[rev-vdW-DF2] Ge2O3 (R-3), 2D form, layer number N = 1: energy of formation = -1.6 eV/atom
[OFR2] V4Au2CN (P-3m1) (remark: doubtful: it includes the strain energy of another functional's geometry): energy of formation = -0.6 eV/atom
[r²SCAN+rVV10] Sc4ZnC2Bi(11-20) surface (P-6m2), film thickness 8.4 Å: calculated band gap = 0.0 eV
[HSE06] Rh2CuAl (Fm-3m), (110) surface, 4.2 Å film (remark: doubtful): density of states within about 0.2 eV of the Fermi level = 0.459 states/eV per atom
[r²SCAN] Zn3SSe2(0 1 0) surface (Cc), film thickness 11.8 Å: ionization energy = 6.0 eV
[r²SCAN] Cs3NaLa2Ru2O12 (P-4m2): density = 5.697 g/cm³, mean distance to the nearest neighbour = 2.163 Å, lattice constant a = 6.082 Å, lattice constant c = 8.616 Å, mean distance from Cs to its 12 nearest neighbours = 3.069 Å, mean distance from Na to its 12 nearest neighbours = 3.012 Å
[r²SCAN] MgIrGe (P4/nmm), (100) surface, 8.2 Å film: mean distance to the nearest neighbour = 2.527 Å, distance between the film's outermost nuclei = 6.876 Å, shortest distance between two atoms = 2.401 Å
[HISS] Ba4In2O (I41/amd), (001) surface, 15.2 Å film (remark: doubtful: it includes the strain energy of another functional's geometry): surface energy = 0.6 J/m2
[r²SCAN] Pd5Sn (Cmmm), neutral vacant palladium site (Vac_Pd) (site 3 of 3), 36-atom simulation cell, Pd-rich chemical potentials: defect formation energy = 1.2 eV
[PBEsol] BaPdSb2 (P21/m), neutral B interstitial, 32-atom cell: density of states within about 0.4 eV of the Fermi level = 0.396 states/eV per atom
[PBEsol] Co4InO8(0 0 1) surface (F-43m), film thickness 4.1 Å: surface energy = 0.8 J/m2
[HSE06] stannite-type Cu2ZnSiTe4, tellurium-site bromine (Br_Te), 1-in-16 replacement: calculated widest gap near the Fermi level = 0.683 eV, calculated gap between filled and empty levels = 0.683 eV, net spin moment of the cell = 1 μB, largest spin moment on one atom = 0.314 μB; vs experiment: undoped Cu2ZnSiTe4 (tetragonal, I-42m): band gap 1.47 eV
[HSE06] LaZrTe3 (C2/m), neutral Zr vacancy, 30-atom cell, from the pure elements (remark: doubtful: it includes the strain energy of another functional's geometry): defect formation energy = 1.9 eV
[HSE06] CuGePSe(11-20) surface (R3m), film thickness 17.3 Å (remark: doubtful): calculated band gap = 0.3 eV
[SOGGA] NbNi4P2(0 0 1) surface (P4_2/mnm), film thickness 3.5 Å (remark: doubtful: it includes the strain energy of another functional's geometry): surface energy = 2.4 J/m2
[PBEsol] Y3Sc2InN6 (C2/m): hole mass (harmonic mean over directions) = 0.451 m_e, shear modulus (Hill average) = 118.5 GPa, Young's modulus (Hill average) = 291.3 GPa, Poisson's ratio (Hill average) = 0.230, longitudinal speed of sound in a polycrystal = 7.566 km/s